Zr3CuGa5 (P-62m)
functional: r²SCAN
formation energy: -0.54 eV per atom

Pt3In2Cu (P-3m1, no. 164)
functional: PET-OMAD-S (machine-learned potential)
formation energy: -0.15 eV per atom

ZrAg5Ga (P4/mmm, no. 123)
functional: r²SCAN
formation energy: 0.16 eV per atom

Ag3Al5 (Fmm2, no. 42)
functional: HSE
remark: doubtful: it includes the strain energy of another functional's geometry
formation energy: 0.00 eV per atom

Cd3Zn2SSe4 (R3m, no. 160)
functional: SevenNet-l3i5 (machine-learned potential)
formation energy: -0.65 eV per atom

SrCaAuSb (F-43m)
functional: LDA
formation energy: -0.95 eV per atom

KRbNa2Cd2Te4 (C222, no. 21)
functional: r²SCAN
formation energy: -0.96 eV per atom

Zr3Ir2In3 (P-62m, no. 189)
functional: LDA
formation energy: -0.68 eV per atom

Ba2Ag5LaSe5S (Cm, no. 8)
functional: GGA-PBEsol
formation energy: -1.04 eV per atom

NaGaTe2 (I-42d, no. 122)
functional: SOGGA
remark: doubtful: it relaxed to a cell whose proportions differ from the given one's by over 8%
formation energy: -0.49 eV per atom

Ti2MoCu (P4/mmm, no. 123)
functional: r²SCAN
formation energy: -0.14 eV per atom

TaMo2VSi4 (Pmm2, no. 25)
functional: GGA-PBEsol
formation energy: -0.32 eV per atom